Crystal; Space group; System; Method; Remark; Formation energy [eV]
orthorhombic HfSiW; Pnma; neutral silicon monovacancy, 24-atom supercell, elemental reference states; GGA-PBEsol; -; 3.95
tetragonal AgCu3Pt; I4mm; neutral silver-on-platinum antisite, 25-atom supercell, elemental reference states; PET-OMat-S (machine-learned potential); -; 0.28
tetragonal Nb2Rh3Ta; P4/mmm; neutral interstitial oxygen atom, 24-atom supercell, elemental reference states; SevenNet-0 (machine-learned potential); -; -0.76
Y3AgAl3Ge2; P31m; neutral Y vacancy, 27-atom cell, from the pure elements; PET-MAD-S 1.6 (machine-learned potential); -; 2.52
tetragonal Rh3W2Zn; P4/mmm; neutral zinc monovacancy, 24-atom supercell, elemental reference states; r²SCAN; -; 2.43
cubic La2PdRu; Fm-3m; neutral ruthenium monovacancy, 32-atom supercell, elemental reference states; GGA-PBEsol; -; -0.17
Mo3VTe8; P-6m2; neutral V-on-Te antisite (site 1 of 4), 36-atom cell, from the pure elements; LDA; doubtful: it includes the strain energy of another functional's geometry; 3.01
WC-type SeZr; -; neutral selenium-on-zirconium antisite, 54-atom supercell, Se-rich conditions; r²SCAN; -; 1.37
KYIn2I6; R3; neutral I vacancy (4-fold site), 30-atom cell, from the pure elements; WC; doubtful: it includes the strain energy of another functional's geometry; 3.38
tetragonal Ca3Pt4Y; I4/mmm; neutral calcium-on-yttrium antisite, 32-atom supercell, elemental reference states; PET-OMat-S (machine-learned potential); -; 0.89
monoclinic Ge7S3Se4; Cm; neutral selenium monovacancy (site 3 of 4), 42-atom supercell, elemental reference states; HSE06; doubtful: it includes the strain energy of another functional's geometry; 2.38
cubic Ir4SrY; F-43m; neutral yttrium-on-iridium antisite, 24-atom supercell, elemental reference states; GGA-PBEsol; -; 1.14
hexagonal C2GaTa3; P63/mmc; neutral tantalum monovacancy (3-fold site), 48-atom supercell, elemental reference states; SevenNet-l3i5 (machine-learned potential); -; 2.69
trigonal Al3Ga2RuSc3; P31m; neutral interstitial ruthenium, 27-atom supercell, elemental reference states; GGA-PBEsol; -; 2.09
germanium telluride; -; neutral germanium monovacancy in a sheet, 36-atom supercell, Ge-rich conditions; GGA-PBEsol; -; 1.09
rhombohedral AlO6Y3; R-3; neutral oxygen monovacancy (next to 1 Al), 40-atom supercell, elemental reference states; r²SCAN+D3(BJ); doubtful: it includes the strain energy of another functional's geometry; 7.31